First-principles data

Q: What does r2SCAN+rVV10 give for Im-3 IrAs3(110) on F-43m TiPtSn(110)?
A: The ideal work of separation is 2.64 J/m^2, the shortest film–substrate distance is 2.47 Å and the interfacial dipole shift is 0.0749 eV.

Q: What does r2SCAN+rVV10 give for boron phosphide (111)B [F-43m] on a zirconium diselenide (0001) [P-3m1] substrate?
A: The ideal work of separation is 0.416 J/m^2, the shortest film–substrate distance is 2.10 Å and the interfacial dipole shift is 0.0262 eV.

Q: What does r2SCAN+rVV10 give for P2/c ScTaO4(110) on Pa-3 MgSe2(110)?
A: The ideal work of separation is 0.839 J/m^2, the shortest film–substrate distance is 2.02 Å and the interfacial dipole shift is -0.438 eV.

Q: What does r2SCAN+rVV10 give for P6/mmm HfB2(10-11) on P4/nmm BaHI(001) (remark: this method failed a lab check: work of separation)?
A: The ideal work of separation is 0.390 J/m^2.

Q: What does r2SCAN+rVV10 give for copper gallium telluride (110) [I-42d] on a CsS(011) [Immm] substrate?
A: The ideal work of separation is 0.353 J/m^2, the shortest film–substrate distance is 2.48 Å and the interfacial dipole shift is 1.90 eV.

Q: What does r2SCAN+rVV10 give for titanium disilicide (111) [Fddd] on a germanium selenide (100) [Pnma] substrate (remark: this method failed a lab check: work of separation)?
A: The ideal work of separation is 0.497 J/m^2.

Task: estimate the r2SCAN+rVV10 result for I41/amd Sn(100) on Pm-3m TiRe(110).
Answer: ideal work of separation 3.23 J/m^2, shortest film–substrate distance 2.77 Å and Φ(film) − Φ(substrate) -0.740 eV

Task: estimate the r2SCAN+rVV10 result for Pm-3m TiIr3(110) on F-43m GaAs(110) (remark: this method failed a lab check: work of separation).
Answer: ideal work of separation 3.35 J/m^2

Task: estimate the r2SCAN+rVV10 result for strontium(001)/niobium carbide (110) (rock salt structure).
Answer: ideal work of separation 2.38 J/m^2, Wad (capped at 2γ_metal) 0.837 J/m^2, Young contact angle θY 0 degrees and separation between the metal and substrate slabs 2.01 Å

Task: estimate the r2SCAN+rVV10 result for titanium(0001) [P63/mmc] on a barium aluminate (0001) [P6322] substrate (remark: this method failed a lab check: work of separation).
Answer: ideal work of separation 2.50 J/m^2

Task: estimate the r2SCAN+rVV10 result for Fm-3m HfO2(111) on P-3m1 BaMg2Sb2(0001).
Answer: ideal work of separation 0.837 J/m^2, shortest film–substrate distance 1.98 Å and interfacial dipole shift -0.303 eV

Task: estimate the r2SCAN+rVV10 result for tantalum(110)/N-terminated ditantalum nitride (11−21) (ε-Fe2N structure).
Answer: ideal work of separation 4.23 J/m^2, Wad (capped at 2γ_metal) 4.23 J/m^2, Young contact angle θY 61.3 degrees and separation between the metal and substrate slabs 1.29 Å

Task: estimate the r2SCAN+rVV10 result for trinickel phosphide (110) [I-4] on an Y5Si3(10-10) [P63/mcm] substrate.
Answer: ideal work of separation 3.08 J/m^2, shortest film–substrate distance 2.21 Å and Φ(film) − Φ(substrate) 1.89 eV

Task: estimate the r2SCAN+rVV10 result for gallium nitride (110) [F-43m] on a SrMg2As2(0001) [P-3m1] substrate, fit 2.
Answer: ideal work of separation 1.36 J/m^2, shortest film–substrate distance 2.00 Å and interfacial dipole shift 1.66 eV

Task: estimate the r2SCAN+rVV10 result for RbLuS2(0001) [R-3m] on a BaHfN2(001) [P4/nmm] substrate.
Answer: ideal work of separation 0.280 J/m^2, shortest film–substrate distance 2.85 Å and interfacial dipole shift -0.816 eV

Q: What does r2SCAN+rVV10 give for zirconium diboride (11-20) [P6/mmm] on a Nb5Se4(110) [I4/m] substrate?
A: The ideal work of separation is 2.22 J/m^2, the shortest film–substrate distance is 2.23 Å and the Φ(film) − Φ(substrate) is 0.337 eV.

Q: What does r2SCAN+rVV10 give for Nb5B6(010) [Cmmm] on a ruthenium(0001) [P63/mmc] substrate?
A: The ideal work of separation is 5.00 J/m^2, the shortest film–substrate distance is 2.45 Å and the Φ(film) − Φ(substrate) is -1.14 eV.

Task: estimate the r2SCAN+rVV10 result for niobium nitride (100) [Fm-3m] on a potassium zinc fluoride (100) [Pm-3m] substrate (remark: this method failed a lab check: work of separation).
Answer: ideal work of separation 1.25 J/m^2

Task: estimate the r2SCAN+rVV10 result for P63/mmc C(0001) on I-42m Cu2ZnGeSe4(101) (remark: this method failed a lab check: work of separation).
Answer: ideal work of separation 0.230 J/m^2

Q: What does r2SCAN+rVV10 give for Pm(0001) [P63/mmc] on a copper(111) [Fm-3m] substrate, fit 2?
A: The ideal work of separation is 2.90 J/m^2, the shortest film–substrate distance is 2.72 Å and the Φ(film) − Φ(substrate) is -1.54 eV.

Task: estimate the r2SCAN+rVV10 result for tantalum(110)/tantalum hemicarbide (01−11) (anti-CdI2 structure).
Answer: ideal work of separation 4.52 J/m^2, Wad (capped at 2γ_metal) 4.52 J/m^2, Young contact angle θY 54.6 degrees and separation between the metal and substrate slabs 2.13 Å

Task: estimate the r2SCAN+rVV10 result for gallium antimonide (100) [F-43m] on a Sr3As4(110) [Fdd2] substrate.
Answer: ideal work of separation 1.02 J/m^2, shortest film–substrate distance 2.53 Å and interfacial dipole shift 0.935 eV

Q: What does r2SCAN+rVV10 give for magnesium fluoride (100) [P42/mnm] on a strontium nitride iodide (10-14) [R-3m] substrate?
A: The ideal work of separation is 0.652 J/m^2, the shortest film–substrate distance is 2.12 Å and the interfacial dipole shift is 1.47 eV.

Q: What does r2SCAN+rVV10 give for Fm-3m SnTe(111) on P63/m Sr3GaN3(0001)?
A: The ideal work of separation is 0.735 J/m^2, the shortest film–substrate distance is 2.21 Å and the interfacial dipole shift is 1.59 eV.